Calculated properties

Task: estimate the r²SCAN+rVV10 result for ScAuSn(110) with a ScSe(100) overlayer.
Answer: shortest nearest-neighbor distance across the interface 2.74 Å and interface dipole barrier -1.20 eV

Task: estimate the r²SCAN+rVV10 result for YTaO₄(001) with a SrNbO₃(100) overlayer.
Answer: shortest nearest-neighbor distance across the interface 2.06 Å and interface dipole barrier 0.35 eV

Q: What does r²SCAN+rVV10 give for MgGeP₂(110) with a ZrC(100) overlayer?
A: The shortest nearest-neighbor distance across the interface is 1.81 Å and the interface dipole barrier is -0.13 eV.

Task: estimate the r²SCAN+rVV10 result for Im-3m W(110) on Cmcm Sr2Ta2O7(010).
Answer: shortest nearest-neighbor distance across the interface 2.07 Å and interface dipole barrier 1.63 eV

Q: What does r²SCAN+rVV10 give for F-43m YPtSb(110) on I4mm Pb2ZrTiO6(100) [perovskite (110)]?
A: The shortest nearest-neighbor distance across the interface is 2.17 Å.

Q: What does r²SCAN+rVV10 give for F-43m InP(100) on Ima2 Sr2In2O5(100)?
A: The shortest nearest-neighbor distance across the interface is 2.02 Å and the interface dipole barrier is 0.08 eV.

Q: What does r²SCAN+rVV10 give for ZrGeTe₄(010) with a PtSn(10-10) overlayer?
A: The shortest nearest-neighbor distance across the interface is 2.69 Å and the interface dipole barrier is 0.08 eV.

Q: What does r²SCAN+rVV10 give for AlGaN₂(100) [wurtzite (11-20)] with a MoC(11-20) overlayer?
A: The shortest nearest-neighbor distance across the interface is 1.52 Å and the interface dipole barrier is 0.69 eV.

Q: What does r²SCAN+rVV10 give for I4/mmm WSi2(101) on I-42d CuAlSe2(101)?
A: The shortest nearest-neighbor distance across the interface is 2.27 Å and the interface dipole barrier is 0.49 eV.

Q: What does r²SCAN+rVV10 give for TiS₂(0001) with a PtSn(10-11) overlayer?
A: The shortest nearest-neighbor distance across the interface is 2.38 Å and the interface dipole barrier is -1.04 eV.

Task: estimate the r²SCAN+rVV10 result for P-3m1 Ta2C(01-11) on R-3m CuAlO2(01-12).
Answer: shortest nearest-neighbor distance across the interface 2.05 Å and interface dipole barrier 0.82 eV

Task: estimate the r²SCAN+rVV10 result for SiO₂(110) [I-42d] with a MgGeP₂(100) overlayer.
Answer: shortest nearest-neighbor distance across the interface 1.66 Å

Task: estimate the r²SCAN+rVV10 result for AgSbF₆(100) with a Ti₅Si₄(001) overlayer.
Answer: shortest nearest-neighbor distance across the interface 1.90 Å and interface dipole barrier -1.38 eV

Q: What does r²SCAN+rVV10 give for P63/mmc Ti3Al(10-10) on I4/mmm Ca4As2O(001)?
A: The shortest nearest-neighbor distance across the interface is 2.63 Å and the interface dipole barrier is 1.28 eV.

Q: What does r²SCAN+rVV10 give for SiO₂(001) [P4₁2₁2] with a HoTe(100) overlayer?
A: The shortest nearest-neighbor distance across the interface is 2.00 Å.

Q: What does r²SCAN+rVV10 give for P63/mmc AuSn(10-10) on P63/mmc MoS2(0001)?
A: The shortest nearest-neighbor distance across the interface is 2.82 Å and the interface dipole barrier is -0.37 eV.